Hf(NEtMe)4 adsorbed on Si(111), with one CH3 on each top Si atom, intact molecule, surface coverage 0.65 nm^-2; r2SCAN+rVV10; d$_{min}$(H_ads···H_surf), nonbonded: 2.25 angstrom; largest Hf-N bond length change, adsorbed minus free molecule: -0.011 angstrom; largest C-H bond length change, adsorbed minus free molecule: 0.010 angstrom